crystal & space group & case & method & remark & result \\
\hline
InGaZnO4 glass & - & reaction Zn-O + H2 → Zn-H + H-O of one molecule with one Zn-O bond, at one 1.99 Å bond picked for a low product, with the attacked Zn bonded to 4 O, and the leaving O to 1 Ga, 1 Zn and 1 In at angles of 100° and 116° to the bond & r²SCAN+rVV10 & a learned potential made the glass; other bonds change too; reducing the cations instead may be far more favourable; includes a lasting rearrangement of the glass & ZPE correction to the barrier measured from the separated reactants (free gas and empty glass) 0.14 eV; zero-point contribution to the energy of reaction (referenced to the isolated molecule and pristine glass) 0.22 eV \\
Pt substituting for W in amorphous Ta40W35Si25 & - & averaged over the different sites & RPBE on r²SCAN geometries & not checked against measurements; a learned potential made the glass; only 1 site gave a value; sites were chosen for an easy hop of the host's atom & binding energy with an adjacent tungsten vacancy, positive when binding is favorable 0.28 eV; vacancy-mediated migration barrier into an adjacent W vacancy 2.29 eV; vacancy-hop activation energy relative to W self-diffusion (migration barrier difference minus binding energy) -0.57 eV \\
P_Si–H complex near the Si(001)/HfSiO4 interface & - & d = 3.2 Å into Si, interface 1: upper Si(001)/HfSiO4 & DFT (r2SCAN) & one site in one model; one charge is only metastable; its depth differs with its charge; the same calculation in HSE06 missed its lab check & Et − Ev (+2/+1), Si 1.11 eV; Et − Ev (+1/0), Si -0.45 eV \\
a parallel bilayer of CaI2 in AbC BcA stacking & - & sites lettered from the bottom, anions in capitals & DFT (LDA) & not checked against measurements & E_VBM − E_vac (top side) -6.691 eV; CBM energy referenced to the top-surface vacuum level -3.331 eV \\
aqueous-phase hydrolysis of the Zr-O linkage by water in the Zr(OH)3-OZr(OH)3 cluster representing ZrO2 & - & hydrolytic cleavage in neat water with 3 additional explicit waters & r²SCAN-D4/SMD//B3LYP-D4 & this method missed its lab check; the metal has fewer neighbors than in many solids, so may react far more easily than its film; the metal may hold too few waters; ωB97M-V's barriers on metals are below measured ones; forms with a further bridge, which can be much lower, were left out & Gibbs free energy barrier at 25 °C (largest rise from the reactants or any preceding minimum) 46.9 kJ mol⁻¹; log10(k_Eyring/s⁻¹) per bond at 25 °C in pure water 4.6 \\
initially bare Al(111), then modified (added F: 4.8 per nm²) & - & recoil ejection of F from the surface, kick along the outward normal to the F atom, which has 1 F-Al bond to the surface and is outermost, 0.83 nm² cell at 0 K, one trajectory after a recoil of 8.143 eV & r²SCAN molecular dynamics & - & highest force resisting the escape of F from the surface 4.73 eV/Å; F height change z − z0 at the peak restoring force 0.53 Å; polar emission angle as the F comes clear of the surface 2 °; lateral KE of the ejected F as it comes clear 0.00 eV; slab kinetic energy as the F atom clears the surface 0.47 eV; largest substrate-atom displacement u_max at the instant the emitted F gets clear 0.57 Å \\
3C-SiC & F-43m & Ni on Si's site, 3C polytype, charge -1, spin 3/2, about Td symmetry, nucleus: Si with 4 C at 1.88 to 1.89 Å, 6.16 Å from the atom with the most spin, mean of 12 alike & PBEsol on HSE06 geometries & - & atomic spin population (Voronoi partitioning) 0.003 electrons \\
clean wurtzite ZnO(10-10) slab & - & ordered monolayer of the thiol C12H23F3S (R-SH → RS* + H*, R = 12,12,12-trifluorododecyl, H* on a surface anion), packing density 2.39 molecules/nm², 2 per supercell & BEEF-vdW on rev-vdW-DF2 geometries & not checked against measurements & ΔE_rxn per molecule (vs uncoated surface + gas, negative if favourable) -2.57 eV \\
GeS2 glass & - & reaction Ge-S + H2S → Ge-SH + H-S of one molecule with one Ge-S bond, site selected for a low-lying product state, Ge–S distance 2.42 Å, first shell of 2 S for the attacked Ge and 2 Ge for the leaving S, Ge–S–Ge = 89° & rev-vdW-DF2 on r²SCAN+rVV10 geometries & the same calculation in r2SCAN+rVV10 missed its lab check on reaction energies; a learned potential made the glass; other bonds change too; the search may have missed a lower form & energy change on reaction, starting from the free gas and the gas-free glass (negative when favoured) -0.01 eV \\
the reaction HI* → H* + I* on Al-terminated Ni2Al3(10-11) & - & - & r²SCAN+rVV10//rev-vdW-DF2 & the same calculation in rev-vdW-DF2 missed its lab check; the saddle is mainly another motion than the bond's breaking & forward activation barrier from the adsorbed reactant 0.01 eV; transition-state energy relative to the gas-phase reactant -0.39 eV \\
NO adsorbed on the Si-terminated HfSi(210) surface (b < c < a) & - & - & rev-vdW-DF2 & this method missed its lab check & Ead (negative = bound) -3.35 eV; formation energy E_f with respect to gaseous NH3, H2O and H2 0.86 eV \\
hydroxylated β-Ga2O3(010) at a terminal OH coverage of 5.8 nm⁻² and a bridging OH coverage of 5.8 nm⁻² & - & C atom (in C4H10GaO; bonded to 3 H and C; one of 2 alike) of the adsorbed product of the step O-GaEt2* + N2O → O-GaEt(OEt)* + N2 (earlier: GaEt3 binds at O-H and loses Et as C2H6), adsorbed at a surface density of 0.73 × 10¹⁴ per cm² & PBEsol ΔSCF on r²SCAN+rVV10 geometries & not checked against measurements; the product may have lower forms & C 1s CLS (zero at C attached to 3 H and C in gas-phase Et3Ga) -0.33 eV \\
O vacancy–F complex in the interface region of Al2O3 on the As-terminated (001) surface of GaAs & - & depth 1.8 Å into a-Al2O3 above interface 1, the upper GaAs(001) face with As termination & hybrid DFT (HSE06) & one site in one model; includes a wider rearrangement of the stack; its depth differs with its charge; not checked against measurements & passivation reaction energy relative to F2 molecules, with the Fermi level at GaAs midgap (negative if exothermic) -4.56 eV; HF-based passivation reaction energy with 1/2 H2 by-product (negative if exothermic), Fermi energy at mid-gap of GaAs -1.65 eV \\
Si diffusion along the [1-210] symmetric tilt boundary with a (10-12) boundary plane in hcp Ru & - & - & DFT (PBEsol) & the same calculation in r2SCAN missed its lab check; may depend on the cell's width & Si interstitial/interstitialcy migration energy, [10-1-1] direction 3.14 eV \\
(100) silicon substrate, originally bare with buckled dimers in a p(2×2) pattern, that has taken up 3.4 × 10¹⁴ HBr/cm² & - & recoil ejection of H from the surface, 1.18 nm² slab at 0 K, H launched along the outward normal from 0.62 Å below the top atom, 1 bond to substrate Si & DFT (r2SCAN) & Bader's method divides the host's own bonds unreliably & mean Bader charge on the bonded Si neighbors before the kick 0.69 e \\
amorphous phase of In-Ga-Zn-O with 2:1:3 cation stoichiometry & - & In atom (with a share of the trapped electrons; neighbours O at 2.21, 2.22, 2.23, 2.27 and 2.46 Å; nearest metal Ga at 3.02 Å; 5.73 Å from the defect) at an O vacancy holding one H (charge -1; as H on metal; the missing O was bonded to 2 In and 2 Zn; nearest metals Zn at 1.8 Å, Zn at 1.9 Å, In at 2.4 Å, In at 3.1 Å and Zn at 3.5 Å) & LAK ΔSCF on r²SCAN geometries & not checked against measurements; a learned potential made the glass; the structure isn't a minimum in HSE06; it may ionize in a larger cell; metals trap two of the electrons, and in HSE06 such forms are almost never as stable as charge +1; without the cell's charged background, about 0.2 eV higher per unit of positive charge & In 3d XPS binding energy shift vs. the mean over In atoms in the defect-free film -0.49 eV \\